DFT results

Calculations on NaAc2FeS6 (space group Fm-3m) with r²SCAN yield a density of states within about 0.2 eV of the Fermi level of 0.319 states/eV per atom, a spin polarisation near the Fermi level of -59.00 % and a largest spin moment on one atom of 2.642 μB.
With HSE06, we obtain for cubic Hf4BP3 (space group Pm-3m) (at 3 GPa) a density of states within about 0.2 eV of the Fermi level of 0.222 states/eV per atom.
Calculations on Hg3Ag (space group Pmm2) with LDA yield a density of states within about 0.2 eV of the Fermi level of 0.285 states/eV per atom and a mean Fermi velocity of 10.55 10⁵ m/s.
Calculations on CuTiNS (space group R-3m) (on the lattice of CuHfNS) with TASK yield a density of states within about 0.2 eV of the Fermi level of 0.248 states/eV per atom.